Crystal	Space group	System	Functional	Remark	Lowest optical phonon at the zone centre (negative if imaginary) [cm⁻¹]
As10 Cu4 Sn1	R3m	-	LDA	-	26.41
SnSi4C5	P3m1	+0.8% biaxial strain in the (0001) plane	GFN1-xTB (tight binding)	-	87.79
Au1 In1 Sb2	P3m1	-	PET-MAD-S 1.6 (machine-learned potential)	-	30.99
Li2TaNbO6	R-3	+3% biaxial strain in the (0001) plane, other dimensions held	PBE	-	-150.9
Cs1 Lu1 O6 Ti2	Amm2	-	SevenNet-l3i5 (machine-learned potential)	-	-41.98
B2 Fe1 Re2	P4/mbm	-	SevenNet-0 (machine-learned potential)	doubtful: it relaxed to a cell whose proportions differ from the given one's by over 8%	58.27
Hg2HfZrSi2	P-3m1	-	SevenNet-l3i5 (machine-learned potential)	doubtful: it relaxed to a cell whose proportions differ from the given one's by over 8%	-130.2
Ag1 Cu1 O1	Cmme	+3.6% uniaxial strain along [001]	LDA	doubtful: it relaxed to a cell whose proportions differ from the given one's by over 8%	11.52
Hf3 S4 Se2	P-3m1	-	PBE+D3(BJ)	-	19.91
ordered Si0.5Ge0.5	Ama2	+1.6% uniaxial strain along [100]	LDA	-	66.72
Cr1 Cu6 Zr1	Pmm2	-	MACE-MPA-0 (machine-learned potential)	-	100.2
ordered CdS0.25Se0.5Te0.25	P3m1	-1% biaxial strain in the (0001) plane	PBEsol	-	19.90